r2SCAN+rVV10 run on monoclinic NdSe2 (100)/cubic Mg3P2 (100) interface finished: ideal work of separation (W_sep) = 0.68 J/m², minimum interfacial distance = 2.60 Å, interface dipole = 0.83 eV
r2SCAN+rVV10 run on Fd-3m Si(100) on P63/mmc SrAgP(10-10) finished: ideal work of separation (W_sep) = 1.76 J/m², minimum interfacial distance = 2.28 Å, interface dipole = 1.08 eV
r2SCAN+rVV10 run on tetragonal Cu2HgSiTe4 (001)/orthorhombic Sc2S3 (001) interface finished: ideal work of separation (W_sep) = 0.48 J/m², minimum interfacial distance = 2.23 Å, interface dipole = -0.15 eV
r2SCAN+rVV10 run on rhombohedral LaAlO3 (10-14)/orthorhombic Sb2S3 (100) interface finished: ideal work of separation (W_sep) = 0.70 J/m², minimum interfacial distance = 2.22 Å, interface dipole = -0.36 eV
r2SCAN+rVV10 run on Na(110) on Pd2Si(11−21) (Fe2P structure) finished: separation work = 1.50 J/m², work of adhesion (capped at twice the metal surface energy) = 0.53 J/m², angle of contact = 0 deg, equilibrium interfacial distance d_0 = 2.05 Å
r2SCAN+rVV10 run on P-4m2 InGaAs2(112) [zincblende (110)] on P-4m2 HgCdTe2(100) [zincblende (110)] finished: ideal work of separation (W_sep) = 0.48 J/m², minimum interfacial distance = 2.52 Å, interface dipole = 0.06 eV
r2SCAN+rVV10 run on tetragonal Mo5Si3 (110)/cubic Ni (110) interface finished: ideal work of separation (W_sep) = 5.07 J/m², minimum interfacial distance = 2.19 Å, work function difference (Mo5Si3 minus Ni) = 0.17 eV
r2SCAN+rVV10 run on YF3 (111)/Ga (010) interface (remark: this method failed a lab check: a work of adhesion's change between two substrates) finished: separation work = 0.41 J/m², work of adhesion (capped at twice the metal surface energy) = 0.41 J/m², angle of contact = 134 deg
r2SCAN+rVV10 run on rhombohedral Al2O3 (01-12)/tetragonal SrMoO4 (101) interface finished: ideal work of separation (W_sep) = 1.02 J/m², minimum interfacial distance = 1.92 Å, interface dipole = 2.48 eV
r2SCAN+rVV10 run on tetragonal Ba2Nb5O9 (001)/cubic Ba3SnO (100) interface finished: ideal work of separation (W_sep) = 1.53 J/m², minimum interfacial distance = 2.29 Å, work function difference (Ba2Nb5O9 minus Ba3SnO) = 0.79 eV
r2SCAN+rVV10 run on Si2N2O (010)/Ag (001) interface (remark: this method failed its lab check) finished: separation work = 1.19 J/m², work of adhesion (capped at twice the metal surface energy) = 1.19 J/m², angle of contact = 95 deg
r2SCAN+rVV10 run on cubic NiSi2 (111)/cubic Rb2SnCl6 (110) interface (remark: this method failed a lab check: work of separation) finished: ideal work of separation (W_sep) = 0.52 J/m²